[DFT-PBE] ordered MoS1.5Se0.5, isolated sheet, uniaxial strain of +1.5% parallel to the shortest primitive vector: effective mass of electrons = 0.46 m_e
[MACE-MPA-0 (machine-learned potential)] InAlO3 (space group Cm, monoclinic): G_H = 39.23 GPa, VRH Young's modulus = 102.6 GPa, Hill-averaged Poisson ratio = 0.308, polycrystalline longitudinal elastic wave velocity v_l = 5.140 km/s, transverse sound velocity v_t of the polycrystalline aggregate = 2.709 km/s, θ_D from elastic constants = 396.2 K
[DFT-PBEsol] Sr5Bi3 (space group P63/mcm, hexagonal), uniaxially strained by +1.5% along [11-20], zero transverse strain: ⟨d_NN⟩ = 3.371 angstrom, minimum distance from Sr to its nearest neighbors = 3.313 angstrom, longest Sr–neighbour distance in the first coordination sphere = 4.145 angstrom
[DFT-PBEsol] CuRu3 (space group R-3m, rhombohedral), cell parameters taken from CuAl3: density of electronic states g(E) within roughly 0.2 eV on either side of the Fermi level = 1.092 states/eV per atom
[DFT-PBE] tau-boride Co20Al3B6: net magnetization = 0.62 Bohr magnetons per atom; vs lab value: saturation moment per atom 0.41 μB (Cr23C6 type)
[PET-OMat-S (machine-learned potential)] PtCo3GeSi3 (space group R3): compression modulus = 191 GPa
[r2SCAN+D3(BJ)-ATM] GaSe, isolated sheet: ionization potential = 6.05 eV
[PET-OMAD-S+D3(BJ) (machine-learned potential)] BaSrTi2O6 (space group I4mm, tetragonal), under uniaxial strain of -2% in the [100] direction: mean atomic volume = 11.8 Å^3/atom
[revPBE+D3(BJ)] PbSnPBi (space group R3m) (remark: without LO-TO splitting): top zone-centre optical mode = 351 1/cm
[revTPSS] TaVN2 (space group P4/mmm, tetragonal) (remark: doubtful): mean Fermi velocity ⟨v_F⟩ = 5.208 10⁵ m/s
[vdW-DF-C09] GaBAs2 (space group R3m, rhombohedral): mean atomic volume = 18.4 Å^3/atom
[DFT-PBE] V4CP2 (space group P-62m, hexagonal): density of electronic states g(E) within roughly 0.4 eV on either side of the Fermi level = 0.655 states/eV per atom